Calculated properties

ordered Si0.5Ge0.5 (Cm), uniaxially strained by -1.2% along [010] | LDA | hole effective mass (harmonic mean over directions) 0.146 m₀
ZnHg2STe2 (Imm2) | PBEsol | mean atomic volume 29.0 Å^3/atom
RuCo2NiSi8 (P2/m) | PBEsol | mean atomic volume 13.2 Å^3/atom
ordered Sn0.75Si0.25O2 (R-3), under biaxial strain of +1.6% in the (0001) plane | PBEsol | hole effective mass (harmonic mean over directions) 2.100 m₀ | E(ε) − E(0) 7.755 meV atom⁻¹ | average in-plane normal stress (+ tensile, − compressive) 7.818 GPa
Co3RuSi8 (C2/m) | AM05 | near-Fermi-level density of states (DOS, window half-width ≈ 0.4 eV) 0.405 states/eV per atom
Os2CsO6 (Fd-3m) | PBEsol | mean atomic volume 14.6 Å^3/atom
AlFeLa2O6 (P4/mmm) | r2SCAN | near-Fermi-level density of states (DOS, window half-width ≈ 0.2 eV) 0.153 states/eV per atom | near-E_F spin polarization -24.74 %
GeHfO4 (Cmmm), -2.4% uniaxial strain along [001] | SevenNet-l3i5 (machine-learned potential) | E(ε) − E(0) 6.687 meV atom⁻¹ | longitudinal stress in uniaxial tension (+) or compression (−) -8.014 GPa
NbYO4 (P21/c), under biaxial strain of -1.5% in the (100) plane, other dimensions fixed | PBEsol | average nearest-neighbor distance ⟨d_NN⟩ 1.992 Å | shortest bond length from Nb to its first coordination sphere 1.930 Å | largest Nb–ligand distance in the first coordination shell 2.012 Å
ordered ScIn0.5Ga0.5O3 (P-3m1), uniaxially strained by +3% along [11-20] | PBEsol | conduction-band effective mass 0.28 m₀
CuAu-ordered In0.5Ga0.5Sb | PBE | mean atomic volume 33.5 Å^3/atom
ZnCoPb2S4 (P4/mmm) | optB86b-vdW | near-Fermi-level density of states (DOS, window half-width ≈ 0.2 eV) 0.575 states/eV per atom | near-E_F spin polarization -73.01 % | largest on-site spin moment 1.355 Bohr magnetons
CoO2, sheet | PBEsol | near-Fermi-level density of states (DOS, window half-width ≈ 0.2 eV) 0.710 states/eV per atom | near-E_F spin polarization -79.81 % | largest on-site spin moment 0.763 Bohr magnetons
Bi4As (I4/mmm) | MACE-MPA-0 (machine-learned potential) (remark: doubtful: it relaxed to a cell whose proportions differ from the given one's by over 8%) | frequency of the lowest Γ-point optical mode (negative values denote imaginary frequencies) -35.92 1/cm
WC-type NbN (P-6m2) | PBE | formation enthalpy -1.17 eV per atom [experimental value: NbN (phase not stated): formation enthalpy = -59 kcal/mol, or -1.28 eV/atom (298 K)]
Sn7Ni2La3 (Cmmm) | PBE | total magnetic moment per atom 0.00 μB/atom